bilayer of GaSe-type Ga2SSe (S-Ga-Ga-Se from the bottom) on H-MoTe2 with its upper layer shifted 1/6 of the cell's long diagonal from AbA AccA stacking, sites lettered from the bottom, anions in capitals, strained to a common lattice, AbA BaaB is at 1/3 by r2SCAN+rVV10 (remark: not checked against measurements) => energy relative to AbA BaaB stacking 45.30 meV per unit cell, interlayer separation measured between the facing planes of atoms 3.759 Å, out-of-plane potential difference (top minus bottom, in vacuum) 244.7 mV